DFT results

Zr6Ta3Mo2C9 in R-3m, no spin / r2SCAN / volume: 12.9 Å³ per atom
SnSb2Te4 in #166 / PBE / formation energy: -0.17 eV per atom; vs experiment: formation enthalpy = -143.6 kJ/mol (298 K, EMF measurements)
Lu2Fe3Co in #166, double counting: fixed, kelvin: 600 / PBEsol+DMFT at 600 K with a fixed double counting / magnetic ions' share of the states at the poorer edge of the gap by DMFT, taken as 0 if there is no gap or a wide band sets it: 0.0 %
CsPdF5 in #2, non-spin-polarized / r2SCAN+rVV10 / computed band gap: 2.00 eV
Rb2LiScF6 in #225 / r2SCAN+rVV10 / formation energy: -3.65 eV per atom
V3Co2Si in #227 / r2SCAN / volume: 12.2 Å³ per atom
Lu2SF4 in #166 / r2SCAN+rVV10, harmonic / lowest optical phonon at Γ (negative if imaginary) by r2SCAN: 75 cm⁻¹ / highest phonon at Γ without the LO shift by r2SCAN: 458 cm⁻¹ / lowest phonon among the waves that double the cell (negative if imaginary) by r2SCAN: 50 cm⁻¹ / most imaginary phonon (negative, or 0 if there is none) by r2SCAN: 0 cm⁻¹ / top of the phonon spectrum by r2SCAN: 494 cm⁻¹ / mean phonon frequency by r2SCAN: 255 cm⁻¹
SrCoPd4 in #65 / r2SCAN (remark: the magnetic order is undecided) / magnetic moment: 0.48 μB per atom
LaPtBN in #129 / PBE / density: 10.19 g/cm³ / energy above competing phases: 105 meV/atom / cohesive energy: 6.43 eV/atom / states at Fermi level: 0.32 per eV per atom
Y2MgS4 in Cmc21 / HSE06 / computed least direct gap: 2.70 eV / density: 3.64 g/cm³ / energy above competing phases: 26 meV/atom; vs experiment: density = 3.63 g/cm³ (MnY2S4 type, X-ray)
TlCl2 in #125 / r2SCAN+rVV10 / volume: 30.4 Å³ per atom
YbLu2O4 in Cmcm / r2SCAN / volume: 13.2 Å³ per atom